Simulation summary

With r²SCAN, we obtain for monoclinic AgBi2VO6 (space group P21) a formation energy of -1.61 eV/atom.